Calculated properties

compound & space group & method & atomic volume [Å³/atom] \\
\hline
In2AlP2As & Cm & r2SCAN & 24.7 \\